Q: What does r2SCAN+U+rVV10 shifted to the HSE06 gap give for tetragonal MnCsI₂Br (I4cm)?
A: The photon energy at which the direct absorption coefficient reaches 1 μm⁻¹ is 3.61 eV, the computed absorption edge offset above Eg is 0.20 eV, the photon energy at which the direct absorption coefficient reaches 10 μm⁻¹ is 4.03 eV, the direct absorption coefficient at 589 nm is 0.00 per μm and the maximum theoretical PV efficiency for a 0.5-micrometer-thick absorber (direct absorption only) is 0.8 %.

Task: estimate the r2SCAN shifted to the HSE06 gap result for KZrSnF7 (Pmna).
Answer: photon energy at which the direct absorption coefficient reaches 1 μm⁻¹ 5.45 eV, computed absorption edge offset above Eg 0.22 eV, photon energy at which the direct absorption coefficient reaches 10 μm⁻¹ 5.93 eV, direct absorption coefficient at 589 nm 0.00 per μm and maximum theoretical PV efficiency for a 0.5-micrometer-thick absorber (direct absorption only) 0.0 %

Task: estimate the r2SCAN shifted to the HSE06 gap + SOC result for monoclinic PbSrRb₂Cl₆ (P2₁/c).
Answer: photon energy at which the direct absorption coefficient reaches 1 μm⁻¹ 4.56 eV, computed absorption edge offset above Eg 0.05 eV, photon energy at which the direct absorption coefficient reaches 10 μm⁻¹ 4.61 eV, direct absorption coefficient at 589 nm 0.00 per μm and maximum theoretical PV efficiency for a 0.5-micrometer-thick absorber (direct absorption only) 0.0 %

Q: What does r2SCAN+rVV10 shifted to the HSE06 gap give for monoclinic Sc₂CsCl₇ (P2₁/m)?
A: The photon energy at which the direct absorption coefficient reaches 1 μm⁻¹ is 4.83 eV, the computed absorption edge offset above Eg is 0.14 eV, the photon energy at which the direct absorption coefficient reaches 10 μm⁻¹ is 5.22 eV, the direct absorption coefficient at 589 nm is 0.00 per μm and the maximum theoretical PV efficiency for a 0.5-micrometer-thick absorber (direct absorption only) is 0.0 %.

Task: estimate the r2SCAN+U+rVV10 shifted to the HSE06 gap result for monoclinic MoO₂H (P2₁/m).
Answer: photon energy at which the direct absorption coefficient reaches 1 μm⁻¹ 3.40 eV, computed absorption edge offset above Eg 0.51 eV, photon energy at which the direct absorption coefficient reaches 10 μm⁻¹ 4.03 eV, direct absorption coefficient at 589 nm 0.00 per μm and maximum theoretical PV efficiency for a 0.5-micrometer-thick absorber (direct absorption only) 3.0 %

Q: What does r2SCAN shifted to the HSE06 gap give for Na5Zr2F13 (C2/m)?
A: The photon energy at which the direct absorption coefficient reaches 1 μm⁻¹ is 8.89 eV, the computed absorption edge offset above Eg is 0.30 eV, the photon energy at which the direct absorption coefficient reaches 10 μm⁻¹ is 9.20 eV, the direct absorption coefficient at 589 nm is 0.00 per μm and the maximum theoretical PV efficiency for a 0.5-micrometer-thick absorber (direct absorption only) is 0.0 %.

Q: What does r2SCAN shifted to the HSE06 gap give for monoclinic ZrSrSiO₅ (C2/c)?
A: The photon energy at which the direct absorption coefficient reaches 1 μm⁻¹ is 6.37 eV, the computed absorption edge offset above Eg is 0.27 eV, the photon energy at which the direct absorption coefficient reaches 10 μm⁻¹ is 6.69 eV, the direct absorption coefficient at 589 nm is 0.00 per μm and the maximum theoretical PV efficiency for a 0.5-micrometer-thick absorber (direct absorption only) is 0.0 %.

Task: estimate the r2SCAN shifted to the HSE06 gap result for rhombohedral ZrMgBi₂O₆ (R3).
Answer: photon energy at which the direct absorption coefficient reaches 1 μm⁻¹ 4.34 eV, computed absorption edge offset above Eg 0.07 eV, photon energy at which the direct absorption coefficient reaches 10 μm⁻¹ 4.44 eV, direct absorption coefficient at 589 nm 0.00 per μm and maximum theoretical PV efficiency for a 0.5-micrometer-thick absorber (direct absorption only) 0.0 %

Task: estimate the r2SCAN+U shifted to the HSE06 gap result for monoclinic FeCoP₄O₁₂ (C2/c).
Answer: photon energy at which the direct absorption coefficient reaches 1 μm⁻¹ 3.47 eV, computed absorption edge offset above Eg 0.01 eV, photon energy at which the direct absorption coefficient reaches 10 μm⁻¹ 7.38 eV, direct absorption coefficient at 589 nm 0.00 per μm and maximum theoretical PV efficiency for a 0.5-micrometer-thick absorber (direct absorption only) 0.2 %

Task: estimate the r2SCAN shifted to the HSE06 gap result for SrPr2Al2O7 (I4/mmm) (remark: 4f levels left out).
Answer: photon energy at which the direct absorption coefficient reaches 1 μm⁻¹ 6.10 eV, computed absorption edge offset above Eg 1.56 eV, photon energy at which the direct absorption coefficient reaches 10 μm⁻¹ 6.63 eV, direct absorption coefficient at 589 nm 0.00 per μm and maximum theoretical PV efficiency for a 0.5-micrometer-thick absorber (direct absorption only) 0.0 %

Task: estimate the r2SCAN+rVV10 shifted to the HSE06 gap result for monoclinic C₇H₆ClNO₃S (P2₁/c).
Answer: photon energy at which the direct absorption coefficient reaches 1 μm⁻¹ 2.98 eV, computed absorption edge offset above Eg 0.05 eV, photon energy at which the direct absorption coefficient reaches 10 μm⁻¹ 3.31 eV, direct absorption coefficient at 589 nm 0.00 per μm and maximum theoretical PV efficiency for a 0.5-micrometer-thick absorber (direct absorption only) 4.4 %

Task: estimate the r2SCAN+rVV10 shifted to the HSE06 gap result for monoclinic Ca₃Tl₂Cl₈ (C2/m).
Answer: photon energy at which the direct absorption coefficient reaches 1 μm⁻¹ 5.70 eV, computed absorption edge offset above Eg 0.06 eV, photon energy at which the direct absorption coefficient reaches 10 μm⁻¹ 5.81 eV, direct absorption coefficient at 589 nm 0.00 per μm and maximum theoretical PV efficiency for a 0.5-micrometer-thick absorber (direct absorption only) 0.0 %

Q: What does r2SCAN shifted to the HSE06 gap give for triclinic Pd₂CuBaF₈ (P1̄)?
A: The photon energy at which the direct absorption coefficient reaches 1 μm⁻¹ is 3.24 eV, the computed absorption edge offset above Eg is 0.02 eV, the photon energy at which the direct absorption coefficient reaches 10 μm⁻¹ is 3.25 eV, the direct absorption coefficient at 589 nm is 0.00 per μm and the maximum theoretical PV efficiency for a 0.5-micrometer-thick absorber (direct absorption only) is 2.6 %.

Q: What does r2SCAN shifted to the HSE06 gap give for monoclinic CuTeF₆ (C2/c)?
A: The photon energy at which the direct absorption coefficient reaches 1 μm⁻¹ is 3.18 eV, the computed absorption edge offset above Eg is 0.10 eV, the photon energy at which the direct absorption coefficient reaches 10 μm⁻¹ is 3.18 eV, the direct absorption coefficient at 589 nm is 0.00 per μm and the maximum theoretical PV efficiency for a 0.5-micrometer-thick absorber (direct absorption only) is 2.8 %.

Task: estimate the r2SCAN+rVV10 shifted to the HSE06 gap result for orthorhombic ZrFr₂S₃ (Cmcm).
Answer: photon energy at which the direct absorption coefficient reaches 1 μm⁻¹ 2.77 eV, computed absorption edge offset above Eg 0.01 eV, photon energy at which the direct absorption coefficient reaches 10 μm⁻¹ 2.88 eV, direct absorption coefficient at 589 nm 0.00 per μm and maximum theoretical PV efficiency for a 0.5-micrometer-thick absorber (direct absorption only) 7.5 %

Task: estimate the r2SCAN shifted to the HSE06 gap result for trigonal SrHfAs₂O₈ (P3̄).
Answer: photon energy at which the direct absorption coefficient reaches 1 μm⁻¹ 6.40 eV, computed absorption edge offset above Eg 0.57 eV, photon energy at which the direct absorption coefficient reaches 10 μm⁻¹ 6.90 eV, direct absorption coefficient at 589 nm 0.00 per μm and maximum theoretical PV efficiency for a 0.5-micrometer-thick absorber (direct absorption only) 0.0 %

Q: What does r2SCAN+rVV10 shifted to the HSE06 gap give for triclinic C₁₂H₉ClFNO₃ (P1̄)?
A: The photon energy at which the direct absorption coefficient reaches 1 μm⁻¹ is 3.62 eV, the computed absorption edge offset above Eg is 0.14 eV, the photon energy at which the direct absorption coefficient reaches 10 μm⁻¹ is 3.77 eV, the direct absorption coefficient at 589 nm is 0.00 per μm and the maximum theoretical PV efficiency for a 0.5-micrometer-thick absorber (direct absorption only) is 0.8 %.

Task: estimate the r2SCAN+rVV10 shifted to the HSE06 gap result for triclinic C₁₄H₁₁NO₃S (P1̄).
Answer: photon energy at which the direct absorption coefficient reaches 1 μm⁻¹ 3.45 eV, computed absorption edge offset above Eg 0.08 eV, photon energy at which the direct absorption coefficient reaches 10 μm⁻¹ 3.96 eV, direct absorption coefficient at 589 nm 0.00 per μm and maximum theoretical PV efficiency for a 0.5-micrometer-thick absorber (direct absorption only) 1.0 %

Task: estimate the r2SCAN+rVV10 shifted to the HSE06 gap result for triclinic C₁₄H₁₄B₂N₂O₁₂Pt (P1̄).
Answer: photon energy at which the direct absorption coefficient reaches 1 μm⁻¹ 3.83 eV, computed absorption edge offset above Eg 0.75 eV, photon energy at which the direct absorption coefficient reaches 10 μm⁻¹ 4.08 eV, direct absorption coefficient at 589 nm 0.00 per μm and maximum theoretical PV efficiency for a 0.5-micrometer-thick absorber (direct absorption only) 0.6 %

Q: What does r2SCAN+rVV10 shifted to the HSE06 gap give for tetragonal PbCaSrCl₆ (P4₂nm)?
A: The photon energy at which the direct absorption coefficient reaches 1 μm⁻¹ is 5.56 eV, the computed absorption edge offset above Eg is 0.00 eV, the photon energy at which the direct absorption coefficient reaches 10 μm⁻¹ is 5.57 eV, the direct absorption coefficient at 589 nm is 0.00 per μm and the maximum theoretical PV efficiency for a 0.5-micrometer-thick absorber (direct absorption only) is 0.0 %.

Q: What does r2SCAN shifted to the HSE06 gap give for monoclinic MgBa₂O₃ (C2/c)?
A: The photon energy at which the direct absorption coefficient reaches 1 μm⁻¹ is 5.28 eV, the computed absorption edge offset above Eg is 0.19 eV, the photon energy at which the direct absorption coefficient reaches 10 μm⁻¹ is 5.60 eV, the direct absorption coefficient at 589 nm is 0.00 per μm and the maximum theoretical PV efficiency for a 0.5-micrometer-thick absorber (direct absorption only) is 0.0 %.

Q: What does r2SCAN shifted to the HSE06 gap give for rhombohedral Tc₂SrO₈ (R3̄)?
A: The photon energy at which the direct absorption coefficient reaches 1 μm⁻¹ is 4.70 eV, the computed absorption edge offset above Eg is 0.05 eV, the photon energy at which the direct absorption coefficient reaches 10 μm⁻¹ is 4.77 eV, the direct absorption coefficient at 589 nm is 0.00 per μm and the maximum theoretical PV efficiency for a 0.5-micrometer-thick absorber (direct absorption only) is 0.0 %.

Q: What does r2SCAN+U shifted to the HSE06 gap give for orthorhombic U₃O₈ (Ama2)?
A: The photon energy at which the direct absorption coefficient reaches 1 μm⁻¹ is 2.88 eV, the computed absorption edge offset above Eg is 0.02 eV, the photon energy at which the direct absorption coefficient reaches 10 μm⁻¹ is 4.23 eV, the direct absorption coefficient at 589 nm is 0.00 per μm and the maximum theoretical PV efficiency for a 0.5-micrometer-thick absorber (direct absorption only) is 3.6 %.

Q: What does r2SCAN+U shifted to the HSE06 gap give for rhombohedral SnCr₂ZnO₆ (R3)?
A: The photon energy at which the direct absorption coefficient reaches 1 μm⁻¹ is 4.33 eV, the computed absorption edge offset above Eg is 0.36 eV, the photon energy at which the direct absorption coefficient reaches 10 μm⁻¹ is 4.64 eV, the direct absorption coefficient at 589 nm is 0.00 per μm and the maximum theoretical PV efficiency for a 0.5-micrometer-thick absorber (direct absorption only) is 0.0 %.

Task: estimate the r2SCAN+U shifted to the HSE06 gap result for CoTaNbO6 (P42nm).
Answer: photon energy at which the direct absorption coefficient reaches 1 μm⁻¹ 3.51 eV, computed absorption edge offset above Eg 0.04 eV, photon energy at which the direct absorption coefficient reaches 10 μm⁻¹ 3.99 eV, direct absorption coefficient at 589 nm 0.00 per μm and maximum theoretical PV efficiency for a 0.5-micrometer-thick absorber (direct absorption only) 1.2 %

Task: estimate the r2SCAN shifted to the HSE06 gap result for triclinic Ti₈Zn₂CaO₁₉ (P1).
Answer: photon energy at which the direct absorption coefficient reaches 1 μm⁻¹ 4.44 eV, computed absorption edge offset above Eg 0.10 eV, photon energy at which the direct absorption coefficient reaches 10 μm⁻¹ 4.66 eV, direct absorption coefficient at 589 nm 0.00 per μm and maximum theoretical PV efficiency for a 0.5-micrometer-thick absorber (direct absorption only) 0.0 %

Task: estimate the r2SCAN+U shifted to the HSE06 gap result for rhombohedral VSc₃Na₃O₈ (R3̄m).
Answer: photon energy at which the direct absorption coefficient reaches 1 μm⁻¹ 3.08 eV, computed absorption edge offset above Eg 0.11 eV, photon energy at which the direct absorption coefficient reaches 10 μm⁻¹ 4.79 eV, direct absorption coefficient at 589 nm 0.00 per μm and maximum theoretical PV efficiency for a 0.5-micrometer-thick absorber (direct absorption only) 1.2 %

Q: What does r2SCAN shifted to the HSE06 gap + SOC give for monoclinic Bi₂Se₃O₁₀ (C2/c)?
A: The photon energy at which the direct absorption coefficient reaches 1 μm⁻¹ is 4.66 eV, the computed absorption edge offset above Eg is 0.12 eV, the photon energy at which the direct absorption coefficient reaches 10 μm⁻¹ is 4.77 eV, the direct absorption coefficient at 589 nm is 0.00 per μm and the maximum theoretical PV efficiency for a 0.5-micrometer-thick absorber (direct absorption only) is 0.0 %.

Q: What does r2SCAN shifted to the HSE06 gap give for orthorhombic FeGdON (Pca2₁)?
A: The photon energy at which the direct absorption coefficient reaches 1 μm⁻¹ is 2.78 eV, the computed absorption edge offset above Eg is 0.04 eV, the photon energy at which the direct absorption coefficient reaches 10 μm⁻¹ is 2.93 eV, the direct absorption coefficient at 589 nm is 0.00 per μm and the maximum theoretical PV efficiency for a 0.5-micrometer-thick absorber (direct absorption only) is 7.4 %.

Task: estimate the r2SCAN+rVV10 shifted to the HSE06 gap result for C15H14O4S (P-1).
Answer: photon energy at which the direct absorption coefficient reaches 1 μm⁻¹ 3.16 eV, computed absorption edge offset above Eg 0.09 eV, photon energy at which the direct absorption coefficient reaches 10 μm⁻¹ 3.56 eV, direct absorption coefficient at 589 nm 0.00 per μm and maximum theoretical PV efficiency for a 0.5-micrometer-thick absorber (direct absorption only) 2.7 %

Q: What does r2SCAN+rVV10 shifted to the HSE06 gap give for trigonal BiCaNaBr₆ (P3̄1c)?
A: The photon energy at which the direct absorption coefficient reaches 1 μm⁻¹ is 4.57 eV, the computed absorption edge offset above Eg is 0.07 eV, the photon energy at which the direct absorption coefficient reaches 10 μm⁻¹ is 4.61 eV, the direct absorption coefficient at 589 nm is 0.00 per μm and the maximum theoretical PV efficiency for a 0.5-micrometer-thick absorber (direct absorption only) is 0.0 %.

Task: estimate the r2SCAN shifted to the HSE06 gap result for tetragonal MgCa₄F₁₀ (I4/m).
Answer: photon energy at which the direct absorption coefficient reaches 1 μm⁻¹ 9.49 eV, computed absorption edge offset above Eg 0.35 eV, photon energy at which the direct absorption coefficient reaches 10 μm⁻¹ 9.93 eV, direct absorption coefficient at 589 nm 0.00 per μm and maximum theoretical PV efficiency for a 0.5-micrometer-thick absorber (direct absorption only) 0.0 %